Computed values

Ru1 Si1 (space group #221), equitriaxial tensile stress state; r2SCAN (remark: past the first instability in r2SCAN); shortest Ru–Si bond length at peak stress among bonds present in the unstrained crystal: 2.88 Å; maximum Ru–Si bond length at peak stress (bonds as defined in the unstrained crystal): 2.88 Å; minimum Ru–Ru distance at maximum stress among atoms that are neighbors in the unstrained crystal: 3.32 Å; length of the longest original Ru–Ru bond at the stress maximum: 3.32 Å; minimum Si–Si distance at maximum stress among atoms that are neighbors in the unstrained crystal: 3.32 Å; length of the longest original Si–Si bond at the stress maximum: 3.32 Å